gallium(III) nitride (GaN), iridium at an interstitial site, charge 0, spin 1/2, about Cs symmetry, nucleus: Ga with 4 N at 1.91 to 2.06 Å and 1 Ir at 2.43 Å, 2.43 Å from the atom with the most spin, mean of 2 alike / HSE06 (remark: the isotropic part lacks core polarization) / principal ⁶⁹Ga hyperfine value (smallest in size): -92.3 MHz / principal ⁶⁹Ga hyperfine value (middle in size): -105 MHz / principal ⁶⁹Ga hyperfine value (largest in size): -109 MHz